Computed values

At the WC level, cubic TiPbO3 in #221 shows a hole effective mass (harmonic mean over directions) of 0.423 m0.
According to PBE0, InScN2 in P3m1 (-1% uniaxial strain along [1-100]) has a calculated direct band gap of 3.174 eV.
At the PBE level, trigonal CuAgBr2 in #156 (+1.5% (0001) biaxial strain) shows a calculated band gap of 0.41 eV.
At the r2SCAN level, orthorhombic NbTaP2 in #25 shows a density of states within about 0.2 eV of the Fermi energy of 0.168 states/eV per atom.